DFT results

Calculations on Y_Hf-Lu_Hf in monoclinic HfO2 (P21/c) (charge -1, spin 1/2, about C1 symmetry, nucleus: O with 2 Hf at 1.99 to 2.11 Å and 1 Y at 2.17 Å, 2.92 Å from the atom with the most spin) with r2SCAN on HSE06 geometries (remark: this charge is never the stable one) yield an electric quadrupole interaction constant eQV_zz/h of O-17 of -1.19 MHz and a net spin within the atom's Voronoi cell of 0.037 electrons.